Calculated properties

Q: What does r2SCAN give for the (110) surface of ZnRhIrSi [No. 216] (8.4 Å film)?
A: The average nearest-neighbor distance is 2.492 angstrom, the slab thickness d between the centres of the outermost atoms is 7.107 angstrom and the shortest nearest-neighbor distance is 2.421 angstrom.